With HSE06, we obtain for Hf3Ba4S10 [#139] a computed band gap of 1.47 eV.
Calculations on CoSrGe2O6 [#146] with r²SCAN+U yield a computed band gap of 3.23 eV.
With r2SCAN, we obtain for SnP3 [#166] a computed band gap of 0.00 eV.
Calculations on Cr3Fe2Cu5O10 [#12] with HSE06 yield a computed band gap of 2.01 eV.
With r²SCAN+U, we obtain for FeLiO2 [#122] a computed band gap of 3.55 eV.
With r2SCAN, we obtain for Mg2ScO5B [#6] a computed band gap of 3.06 eV.
With HSE06, we obtain for TlYTe2 [P63/mmc] a computed band gap of 1.20 eV.
Calculations on Mn2GeO6 [#4] with r2SCAN yield a computed band gap of 1.28 eV.
With r²SCAN+U, we obtain for V2FeMgO8 [#2] a computed band gap of 0.87 eV.
Calculations on Ca6WMoO12 [R-3] with DD-r²SCANH with spin-orbit coupling yield a computed band gap of 5.26 eV.
Calculations on RhK2CsF6 [#216] with r2SCAN yield a computed band gap of 2.80 eV.
With HSE06, we obtain for BiAgCs2F6 [#225] a computed band gap of 4.31 eV.
With PBE, we obtain for BeKF3 [#19] a computed band gap of 6.94 eV.
Calculations on V2SiO4 [#227] with PBE+U yield a computed band gap of 2.32 eV.
Calculations on MnGeF8 [C2/c] with r²SCAN+U yield a computed band gap of 2.90 eV.
With HSE06+D3, we obtain for SrSiOTeSe [P212121] a computed band gap of 2.98 eV.
With r²SCAN+U, we obtain for VRuO2F6 [#7] a computed band gap of 1.15 eV.
Calculations on RbF·H2O [#62] with G0W0 with spin-orbit coupling yield a computed band gap of 9.98 eV.
With r²SCAN+U, we obtain for TiCaNa2O4 [#31] a computed band gap of 4.58 eV.
With HSE06, we obtain for pyrochlore Ru2Lu2O7 a computed band gap of 1.56 eV.
Calculations on VMg3O4 [#13] with r2SCAN yield a computed band gap of 2.20 eV.
Calculations on Ti2HfO6 [#12] with r²SCANh yield a computed band gap of 3.80 eV.
Experimentally, PbI2 (P-3m1) has a band gap of 2.52 eV (bulk crystal). Calculations on PbI2 [I-42d] with HSE06 yield a computed band gap of 2.79 eV.
Calculations on LiBF4 [#141] with HSE06 yield a computed band gap of 11.58 eV.
With r2SCAN, we obtain for Yb2PdGe6 [Amm2] a computed band gap of 0.00 eV.
Calculations on Fe2PbO4 [#40] with r²SCAN+U yield a computed band gap of 3.21 eV.
Calculations on ZnKAs [#194] (start: r²SCAN) with GW (G0W0@r²SCAN) yield a computed band gap of 1.49 eV.
Calculations on Na2ThF6 [P321] with HSE06 yield a computed band gap of 9.12 eV.
Calculations on NbK4S2F3 [#160] with HSE06+D3 yield a computed band gap of 1.30 eV.
Calculations on GeF3 [#225] with HSE06 yield a computed band gap of 5.28 eV.
Calculations on FeRaSi2O6 [#123] with r²SCAN+U yield a computed band gap of 2.81 eV.
Calculations on InMgKSb2 [#119] with DD-r²SCANH with spin-orbit coupling yield a computed band gap of 0.64 eV.